DFT results

formula  case  method  remark  result
bare GaAs(110) surface  N atom (bonded to 2 C and Si, and to Ga of the surface) of intact adsorbed SiMe2(NMe2)2, coverage 0.74 per nm²  r2SCAN+rVV10  -  shortest bond length N-C 1.48 Å; longest bond length N-C 1.49 Å; bond length N-Si 1.85 Å; bond length N-Ga (to the surface) 2.16 Å; height above the adsorbate-free surface's top heavy atom 1.7 Å
GaN(10-10) with coadsorbed OH and H, one on each first-layer Ga and N atom, respectively  N atom (in C8H25HfN4; bonded to 2 C and Hf; one of 3 alike) of reacted Hf(NMe2)4 (split into C6H18HfN3 (on O) and C2H7N (with H from the slab, with no bond to the surface)), coverage 1.01 per nm²  r2SCAN+rVV10  other products may be lower  shortest bond length N-C 1.45 Å; longest bond length N-C 1.46 Å; bond length N-Hf 2.13 Å; height above the adsorbate-free surface's top heavy atom 1.5 Å
Ru(0001) with a quarter monolayer of atomic oxygen adsorbed at hcp hollows in a (2×2) arrangement  N atom (in C8H20N2Si; bonded to 2 C and Si) of reacted SiH2(NEt2)2 (split into C8H20N2Si (on O and Ru) and 2 × H (on Ru)), coverage 0.57 per nm²  r2SCAN+rVV10  other products may be lower  shortest bond length N-C 1.46 Å; longest bond length N-C 1.47 Å; bond length N-Si 1.72 Å; height above the adsorbate-free surface's top heavy atom 2.2 Å
hydroxylated wurtzite ZnO(10-10) with 3.0 terminal OH, 3.0 bridging OH and 3.0 H2O per nm²  N atom (in C6H18N3Zr; bonded to 2 C and Zr; one of 3 alike) of the adsorbed product of the step O-H* + Zr(NMe2)4 → O-Zr(NMe2)3* + HNMe2, coverage 0.75 per nm²  r2SCAN+rVV10  the product may have lower forms  shortest bond length N-C 1.44 Å; longest bond length N-C 1.45 Å; bond length N-Zr 2.08 Å; height above the adsorbate-free surface's top heavy atom 2.7 Å